Simulation summary

formula & system & theory & remark & result \\
\hline
alpha-arsenic(III) telluride & substitutional oxygen impurity at the tellurium site, 4i lattice site, nearest-neighbour shell of 3 As atoms, mean separation 2.82 Å & HSE & this charge state isn't settled & shortest O–As bond length, q = 0 1.68 angstrom; off-center displacement of O (charge state 0) 0.82 angstrom; shortest O–As bond length, q = -2 1.67 angstrom; off-center displacement of O (charge state -2) 0.64 angstrom \\
C15 YNi$_2$ & geometry optimized at the r²SCAN level & LAK & - & average Fermi velocity 3.95 ×10⁵ m/s \\
gaseous Ru(C2H4)(CO) & name: carbonyl(ethylene)ruthenium & r2SCAN-D4//ωB97X-D3(BJ) & not checked against measurements & anion VDE 1.56 eV \\
amorphous organosilicate dielectric (SiCOH) averaging 0.33 methyl groups per silicon atom (simulated as Si$_{30}$C$_{10}$O$_{55}$H$_{30}$) & one HCl molecule, single-cell bottleneck, center-to-nearest-atom distance 1.02 Å in the pristine glass, closest approach 1.89 Å between H and O & r2SCAN on r2SCAN+rVV10 geometries & not checked against measurements; the glass is a bond-switching model & bottleneck energy of the easiest permeation path through the glass, relative to the permeant in vacuum 0.68 eV; diffusion barrier (highest point on the lowest-barrier path through the glass, relative to the lowest-energy site) 0.91 eV \\
substitutional I at a lattice site 2.2 Å below the stepped Rh(211) surface & - & r2SCAN+rVV10 on rescaled rev-vdW-DF2 geometries & the same calculation in rev-vdW-DF2 missed its lab check on pure metals; the slab may have a lower magnetic state; metastable, as a structure with a displaced host atom lies over 1 eV lower & I_Rh defect formation energy with chemical potentials fixed by gas-phase HI minus ½ H$_2$ for I and the elemental solid for Rh 2.19 eV; ΔE$_{seg}$ (this site minus the equivalent site at 4.5 Å depth) -0.42 eV \\
Al(CH$_3$)$_2$Cl···CH$_3$ pre-reaction complex for gas-phase abstraction leading to Al(CH$_2$)(CH$_3$)Cl + CH$_4$ & doublet spin state & PBE0-D3(BJ)//ωB97X-D3(BJ) & not checked against measurements & enthalpy at 298 K with respect to the infinitely separated reactants -33.0 kJ/mol \\
amorphous Si3N4 with 4.3 NH2 and 4.3 NH per nm² & reaction N-H* + ZrCp(NMe2)3 → N-Zr(C5H5)(NMe2)2* + HNMe2 (ZrCp(NMe2)3 = (cyclopentadienyl)tris(dimethylamido)zirconium), 1.16 nm² cell & ωB97M-V//r2SCAN+rVV10 & not checked against measurements; its edge-sharing tetrahedra may be unusually reactive; one patch of a glass that a learned potential made; the slab has a lower form & reaction energy to the adsorbed products, relative to the separated reactants -1.32 eV; energy of the separated products relative to the separated reactants -0.99 eV; by-product desorption energy 0.33 eV \\
a Si dangling bond (backed by two Si and one O) near the interface of SiO2 on Si(001) under 1.5% biaxial compression & 0.8 Å into the Si from interface 2 & TASK & one site in one model; the same calculation in HSE06 failed its lab check & effective U for charge state 0 0.85 eV \\